Crystal	Space group	Functional	HER driving force of conduction-band electrons at pH 7 from HSE06 [eV]	OER driving force of photogenerated holes at pH 7 from HSE06 [eV]	HSE06 limiting driving force for water splitting at pH 7 on the most stable surface [eV]
(010)-oriented BaCdSiSe4 surface	I222	band alignment (HSE06, as a correction to r²SCAN+rVV10)	0.68	0.94	0.68